Computed values

CH3 adsorbate on the Al termination of Al3Ta(110) with an existing N(CH3)2 adlayer (3.6 N(CH3)2 nm⁻²), slab cell with a surface area of 1.4 nm² by rev-vdW-DF2 => net QTAIM charge on the adsorbate -0.75 e, work function shift upon adsorption 0.15 eV, ω_max of the adsorbate (harmonic) 2994 cm-1
SiH3CH3 adsorbed on Si-terminated CoSi2(111) precovered with 9.9 Cl per nm², slab cell with a surface area of 1.12 nm² by rev-vdW-DF2 (remark: the surface itself rearranges; the layer has a lower arrangement that the search missed; may include a further rebuilding of the surface) => net QTAIM charge on the adsorbate 0.01 e, work function shift upon adsorption 0.04 eV, ω_max of the adsorbate (harmonic) 3032 cm-1
MoO2F2 on Mo(110) with 10.7 preadsorbed O atoms per nm², slab cell with a surface area of 1.12 nm² by rev-vdW-DF2 (remark: the layer rearranges into a higher form than its reference, and a lower one may exist; the layer has a lower arrangement that the search missed) => net QTAIM charge on the adsorbate -1.44 e, work function shift upon adsorption 0.60 eV, ω_max of the adsorbate (harmonic) 664 cm-1
HCO adsorbed on Si-terminated Mo3Si(110) precovered with 11.1 C per nm², slab cell with a surface area of 1.35 nm² by rev-vdW-DF2 (remark: the surface itself rearranges; the layer rearranges into a lower form than its reference; the layer has a lower arrangement that the search missed; may include a further rebuilding of the surface) => net QTAIM charge on the adsorbate -1.57 e, work function shift upon adsorption -0.02 eV, ω_max of the adsorbate (harmonic) 3008 cm-1
Rh(100) with adsorbed CH2C(O)CHC(C)O by rev-vdW-DF2 => net QTAIM charge on the adsorbate -0.96 e, ΔWF on adsorption, 1.16 nm² per adsorbate 0.16 eV, ω_max of the adsorbate (harmonic) 3084 cm-1
HBr adsorbed on zb-ZnS(110) with one H2S per top-layer Zn, 1/3 dissociated into SH and H, not dissociated, surface concentration 0.82E14 cm-2 by r2SCAN+rVV10 (remark: at best metastable, as a reacted form is lower in r2SCAN+rVV10) => net atoms-in-molecules (Bader) charge on the adsorbate -0.11 e, adsorption-induced vacuum level shift 0.24 eV
SiHCl3 adsorbed on Si-terminated IrSi(011) (axes b < a < c) precovered with 5.1 F per nm², 1.57 nm² cell by rev-vdW-DF2 => net QTAIM charge on the adsorbate 0.11 e, work function shift upon adsorption -0.25 eV, ω_max of the adsorbate (harmonic) 1749 cm-1
cyclopentadienyl adsorbate on Ir(100) by rev-vdW-DF2 => net QTAIM charge on the adsorbate -0.12 e, ΔWF on adsorption, 1.19 nm² per adsorbate -0.89 eV, ω_max of the adsorbate (harmonic) 3111 cm-1
Ni(Me-amd)2 adsorbed on Ni/Si-terminated NiSi(111) precovered with 3.9 I per nm², 1.54 nm² cell, Me-amd: N,N'-dimethylacetamidinate by rev-vdW-DF2 (remark: the surface itself rearranges; the layer rearranges into a higher form than its reference, and a lower one may exist; an adsorbed state may be short-lived; it may split as it lands) => net QTAIM charge on the adsorbate -1.37 e, work function shift upon adsorption -1.09 eV, ω_max of the adsorbate (harmonic) 3075 cm-1
SiH2I2 adsorbate on the clean (110) face of rutile-structured TiO2, not dissociated, surface concentration 0.87E14 cm-2 by r2SCAN+rVV10 (remark: at best metastable, as a reacted form is lower in r2SCAN+rVV10) => net atoms-in-molecules (Bader) charge on the adsorbate 0.13 e, adsorption-induced vacuum level shift -0.73 eV
adsorbed I atom on the Si-terminated NiSi2(111) surface precovered with 1.7 PF3/nm², slab cell with a surface area of 1.15 nm² by rev-vdW-DF2 (remark: an adsorbed state may be short-lived) => net QTAIM charge on the adsorbate -0.45 e, work function shift upon adsorption 0.19 eV, ω_max of the adsorbate (harmonic) 126 cm-1
dicobalt hexacarbonyl tert-butylacetylene adsorbed on bare RuAl(110), coverage 1.00 per nm², intact by r2SCAN+rVV10 (remark: partly dissociated, with a bond stretched by over 18%; at best metastable, as a reacted form is lower in r2SCAN+rVV10) => net atoms-in-molecules (Bader) charge on the adsorbate -2.78 e, Δφ upon adsorption 0.31 eV
atomic Cl adsorbed on Ru/Si-terminated CsCl-type RuSi(110) precovered with 2.1 tmm per nm², 0.97 nm² cell, tmm: trimethylenemethane by rev-vdW-DF2 => net QTAIM charge on the adsorbate -0.56 e, work function shift upon adsorption 0.41 eV, ω_max of the adsorbate (harmonic) 244 cm-1
N(CH3)2_ad on the RhAl(110) facet terminated by both Al and Rh and already bearing P adatoms at an areal density of 5.9 nm⁻², slab cell with a surface area of 1.01 nm² by rev-vdW-DF2 (remark: the surface itself rearranges) => net QTAIM charge on the adsorbate -0.65 e, work function shift upon adsorption -0.61 eV, ω_max of the adsorbate (harmonic) 3012 cm-1
Ni(CH2CHCH2)2_ad on the NiAl(110) facet terminated by both Al and Ni and already bearing H adatoms at an areal density of 10.7 nm⁻², slab cell with a surface area of 0.94 nm² by rev-vdW-DF2 (remark: the layer rearranges into a higher form than its reference, and a lower one may exist) => net QTAIM charge on the adsorbate -1.28 e, work function shift upon adsorption -0.39 eV, ω_max of the adsorbate (harmonic) 3137 cm-1
SiCl4 adsorbed on Si-terminated PtSi(011) (axes b < a < c) precovered with 3.8 PF3 per nm², slab cell with a surface area of 1.58 nm² by rev-vdW-DF2 (remark: the layer has a lower arrangement that the search missed) => net QTAIM charge on the adsorbate 0.01 e, work function shift upon adsorption -0.06 eV, ω_max of the adsorbate (harmonic) 593 cm-1
AlMe2(OiPr) adsorbed on hydroxylated β-Ga2O3(010), with 5.8 terminal OH and 5.8 bridging OH per nm², coverage 0.73 per nm², intact by r2SCAN+rVV10 (remark: a bond of the surface opens) => net atoms-in-molecules (Bader) charge on the adsorbate 0.14 e, adsorption-induced vacuum level shift 0.13 eV
SiH(NMe2)3 adsorbed on α-cristobalite SiO2(101) with 4.9 F per nm², not dissociated, surface concentration 0.61E14 cm-2 by r2SCAN+rVV10 => net atoms-in-molecules (Bader) charge on the adsorbate 0.04 e, adsorption-induced vacuum level shift -0.27 eV
MoO2Cl2 adsorption on fluorinated monoclinic ZrO2(001), bridging F coverage 7.5 nm⁻², not dissociated, surface concentration 0.93E14 cm-2 by r2SCAN+rVV10 => net atoms-in-molecules (Bader) charge on the adsorbate -0.09 e, adsorption-induced vacuum level shift 0.40 eV
Ti(CH3)Cl3 adsorbed on Si-terminated C54-TiSi2(111) precovered with 8.8 CH3 per nm², 1.36 nm² cell by rev-vdW-DF2 (remark: the surface itself rearranges; an adsorbed state may be short-lived; it may split as it lands; may include a further rebuilding of the surface) => net QTAIM charge on the adsorbate -0.17 e, work function shift upon adsorption 0.56 eV, ω_max of the adsorbate (harmonic) 3016 cm-1
acetic acid adsorbed on AlN(10-10), with one NH2 on each top Al and one H on each top N, coverage 1.08 per nm², intact by r2SCAN+rVV10 (remark: at best metastable, as a reacted form is lower in r2SCAN+rVV10) => net atoms-in-molecules (Bader) charge on the adsorbate -0.11 e, adsorption-induced vacuum level shift 0.61 eV
Pt(111) with adsorbed CCNH by rev-vdW-DF2 => net QTAIM charge on the adsorbate -0.16 e, ΔWF on adsorption, 1.29 nm² per adsorbate -0.18 eV, ω_max of the adsorbate (harmonic) 3415 cm-1
HBr on fluorinated hex-La2O3(0001), 15.0 F per nm², not dissociated, surface concentration 0.83E14 cm-2 by r2SCAN+rVV10 (remark: one of several forms of this termination; the surface is metastable, as it has a lower form; at best metastable, as a reacted form is lower in r2SCAN+rVV10) => net atoms-in-molecules (Bader) charge on the adsorbate 0.03 e, adsorption-induced vacuum level shift -0.09 eV
Hf(NMe2)4 adsorbed on bare Ni(100), coverage 1.04 per nm², intact by r2SCAN+rVV10 => net atoms-in-molecules (Bader) charge on the adsorbate -0.03 e, Δφ upon adsorption -1.76 eV, absolute value of the Hirshfeld magnetic moment on the adsorbate 0.12 μB